At the r²SCAN+rVV10 level, the (010) surface of CsLa3SnTe3 in Pmmn shows a valence band maximum below the vacuum level of 0.94 eV.
According to r²SCAN+rVV10, the (210) BeTe4Zn3 surface in Pmn2_1, #31 has a valence band maximum below the vacuum level of 5.43 eV.
According to DFT (r2SCAN), the (100) Al2BN3 surface in Cmc2_1, #36 has a valence band maximum below the vacuum level of 6.26 eV.
At the r²SCAN+U level, the (100) surface of Mg3CdV4F16 in Cmm2 shows a valence band maximum below the vacuum level of 4.38 eV.
At the DFT (r2SCAN) level, the (211) surface of Y2Mn2O7 in Fd-3m shows a valence band maximum below the vacuum level of 5.20 eV.
According to r²SCAN+rVV10, the (201) Ag8Li2Mg5Pb5S20 surface in C2, #5 has a valence band maximum below the vacuum level of 5.38 eV.
At the r²SCAN+rVV10 level, the (111) surface of Cs3GdF6 in Ia-3 shows a valence band maximum below the vacuum level of 6.52 eV.
According to DFT (r2SCAN), the (001) CuO4Pa surface in I4/mcm, #140 has a valence band maximum below the vacuum level of 7.20 eV.
According to DFT (r2SCAN), the (2-1-12) Ca6O9Sc2 surface in P-31m, #162 has a valence band maximum below the vacuum level of 4.46 eV.
At the r²SCAN+rVV10 level, the (101) B2HfMg3O8 surface in P2_1/c, #14 shows a valence band maximum below the vacuum level of 6.14 eV.
At the r²SCAN+U+rVV10 level, the (001) CuNa2O8S2 surface in P-1, #2 shows a valence band maximum below the vacuum level of 6.79 eV.
According to DFT (r2SCAN), the (010) NbO4Tl surface in P2/c, #13 has a valence band maximum below the vacuum level of 7.17 eV.
At the r²SCAN+rVV10 level, the (001) As2Mg4O surface in I4/mmm, #139 shows a valence band maximum below the vacuum level of 4.35 eV.
According to DFT (r2SCAN), the (10-14) surface of calcite LuBO3 in R-3c has a valence band maximum below the vacuum level of 6.52 eV.
At the DFT (r2SCAN) level, the (0001) Mg3Si2Te6 surface in P-31c, #163 shows a valence band maximum below the vacuum level of 4.91 eV.
According to DFT (r2SCAN), the (010) CrMo7O48Rb7Sb8Tl surface in Cm, #8 (spin-unpolarized) has a valence band maximum below the vacuum level of 6.56 eV.
At the r²SCAN+rVV10 level, the (100) BaCaGeO4 surface in Pnma, #62 shows a valence band maximum below the vacuum level of 3.85 eV.
According to r²SCAN+U, the (010) CoFO surface in Pmn2_1, #31 has a valence band maximum below the vacuum level of 8.41 eV.
According to DFT (r2SCAN), the (010) PdTe15Zn15 surface in Pmn2_1, #31 has a valence band maximum below the vacuum level of 5.15 eV.
According to DFT (r2SCAN), the (100) As4Cu6Mg2Na4S13 surface in I-42m, #121 has a valence band maximum below the vacuum level of 4.16 eV.
At the DFT (r2SCAN) level, the (110) surface of NaSr5Mn6O18 in Cmc21 shows a valence band maximum below the vacuum level of 5.41 eV.
At the DFT (r2SCAN) level, the (110) Cd2F9H6N3Zn4 surface in Cmc2_1, #36 shows a valence band maximum below the vacuum level of 6.53 eV.
At the DFT (r2SCAN) level, the (100) O5Sb2Si surface in Cmc2_1, #36 shows a valence band maximum below the vacuum level of 5.80 eV.
At the DFT (r2SCAN) level, the (001) Cs2Pd3Se4 surface in Fmmm, #69 shows a valence band maximum below the vacuum level of 3.55 eV.